DFT results

Q: What does r²SCAN give for tetragonal MgMnPdPt [I4̄m2]?
A: The incompressibility is 138 GPa.

Q: What does r²SCAN give for ErZnAl [P63/mmc]?
A: The incompressibility is 79 GPa.

Task: estimate the r2SCAN+rVV10 result for monoclinic HfNbSe₄ [C2/m].
Answer: incompressibility 39 GPa

Q: What does r²SCAN give for cubic MgNi₇ [Fm3̄m]?
A: The incompressibility is 181 GPa.

Q: What does r²SCAN give for cubic NdRuSn₃ [Pm3̄n]?
A: The incompressibility is 98 GPa.

Q: What does r²SCAN give for monoclinic YAgZn₁₁ [C2/m]?
A: The incompressibility is 95 GPa.

Task: estimate the r2SCAN+U result for cubic Ba₂YCrO₆ [Fm3̄m].
Answer: incompressibility 150 GPa

Task: estimate the r²SCAN result for La3Mn4Sn4 [Immm].
Answer: incompressibility 66 GPa

Q: What does r²SCAN give for stringhamite (CaCuSiO₄·H₂O)?
A: The incompressibility is 95 GPa.

Q: What does r²SCAN give for orthorhombic Rh₆Ga₅Al [Immm]?
A: The incompressibility is 212 GPa.

Task: estimate the r2SCAN+rVV10 result for triclinic AlC₃NH₈Cl₂ [P1̄].
Answer: incompressibility 11 GPa

Q: What does r²SCAN give for rhombohedral Mg₄TaNb₃N₈ [R3̄m]?
A: The incompressibility is 228 GPa.

Q: What does r²SCAN give for orthorhombic BaErCuS₃ [Cmcm]?
A: The incompressibility is 61 GPa.

Task: estimate the r²SCAN result for cubic MgNiCuZn [F4̄3m].
Answer: incompressibility 116 GPa

Task: estimate the r²SCAN result for tetragonal Mg₂PdIn [P4/mmm].
Answer: incompressibility 65 GPa

Q: What does r²SCAN give for tetragonal La₂ZrZn [P4mm]?
A: The incompressibility is 34 GPa.

Task: estimate the r²SCAN result for tetragonal Co₄NiIn₅ [P4/mmm].
Answer: incompressibility 114 GPa

Q: What does r²SCAN give for tetragonal La₂PtN₂ [I4/mmm]?
A: The incompressibility is 127 GPa.

Q: What does r2SCAN+rVV10 give for C6H6CdN4 [P-1]?
A: The incompressibility is 12 GPa.

Q: What does r²SCAN give for elpasolite Cs2NaBiF6 [Fm-3m]?
A: The incompressibility is 37 GPa.

Q: What does r²SCAN give for orthorhombic Sr₂Ga₂O₅ [Pbca]?
A: The incompressibility is 80 GPa.

Q: What does r²SCAN give for tetragonal SrIrPtGe₂ [P4/nmm]?
A: The incompressibility is 122 GPa.

Task: estimate the r²SCAN result for rhombohedral Hf₂Ni₃Sn₂ [R3m].
Answer: incompressibility 150 GPa

Q: What does r2SCAN+U give for orthorhombic BaVF₅ [P2₁2₁2₁]?
A: The incompressibility is 40 GPa.